DFT results

formula; space group; system; functional; remark; result
Sn₂PtS₆; #12; -; r2SCAN+D3(BJ); -; electron effective mass 0.46 m₀
MoTlOCl4; C2; +3% uniaxial strain along [001]; rev-vdW-DF2; -; net magnetization 0.14 μB per atom
CrPt₆Pb; #123; -; WC; -; "density of states N(E) averaged over approximately EF ± 0.2 eV 1.086 states/eV per atom; near-EF spin polarization 55.30 %; largest local magnetic moment (spin contribution) 2.523 Bohr magnetons; spin-orbit-induced magnetic anisotropy energy (positive for an easy axis) 0.469 meV atom⁻¹; magnetocrystalline anisotropy energy density (positive for an easy axis) 4.800 MJ/m³; mL (most magnetic element) 0.210 Bohr magnetons"
Sn4Se5S; C2/m; -; DFT (PBEsol); -; density of states N(E) averaged over approximately EF ± 0.2 eV 0.319 states/eV per atom
In₄Te₂SeS; #160; -; r2SCAN+D3(BJ); -; "C33 28.98 GPa; C44 10.04 GPa; polycrystalline Poisson's ratio ν (Hill average) 0.262"
CuHg₂AlTe₄; #31; -2% uniaxial strain along [100]; GW (G0W0@HSE06); -; "E_onset (α = 10 μm⁻¹) 2.214 eV; reflectivity at 589 nm 32.40 %; n(589 nm) 3.606; 589 nm extinction coefficient 0.347; n(193 nm) 1.789; 193 nm extinction coefficient 2.301"
Ga₄NPAs₂; #115; -; DFT (r2SCAN); -; "C33 141.5 GPa; C44 68.68 GPa; polycrystalline Poisson's ratio ν (Hill average) 0.247; Vickers hardness HV from an empirical formula 8.557 GPa; speed of sound (longitudinal, polycrystalline) 5.686 km s⁻¹; transverse acoustic velocity vT in polycrystalline form 3.296 km s⁻¹"
PbSnO3; R-3; on the lattice of CaSnO3; MACE-MPA-0 (machine-learned potential); -; "C11 243.9 GPa; C12 159.0 GPa; C13 75.12 GPa; C33 -24.30 GPa; C44 33.33 GPa"
Cd₃Y₄Fe₂; #10; no spin; AM05; doubtful: it includes the strain energy of another functional's geometry; energy relative to the ferromagnetically initialized state 51.77 meV per Fe atom
TiSiGe; #38; +1.5% biaxial strain in the (010) plane; HISS; -; "density of states N(E) averaged over approximately EF ± 0.2 eV 0.155 states/eV per atom; strain energy 5.913 meV atom⁻¹; average in-plane stress (σxx + σyy)/2 (tensile > 0) 4.180 GPa"
Ti3NbO8; Cmmm; -; DFT (r2SCAN); -; "density of states N(E) averaged over approximately EF ± 0.4 eV 0.563 states/eV per atom; near-EF spin polarization 72.78 %; largest local magnetic moment (spin contribution) 0.208 Bohr magnetons"
TlNiGaF₆; #149; -; DFT (LDA); doubtful: it includes the strain energy of another functional's geometry; formation energy per atom -2.23 eV/atom
K₂CdSiTe₄; #42; +1.5% biaxial strain in the (010) plane; DFT (r2SCAN); -; "direction-averaged hole mass mh (harmonic mean) 0.650 m₀; strain energy 2.093 meV atom⁻¹; average in-plane stress (σxx + σyy)/2 (tensile > 0) 0.649 GPa"
NiAs-type ZrTe; -; -; DFT (r2SCAN); -; "transverse acoustic velocity vT in polycrystalline form 2.787 km s⁻¹; Debye temperature derived from elastic moduli 318.9 K"
Sr₂Rh₂Pd; #71; -; DFT (PBEsol); -; formation energy per atom -0.27 eV/atom
CoPd₂Zn; #99; +1.5% biaxial strain in the (001) plane; DFT (LDA); -; net magnetization 0.42 μB per atom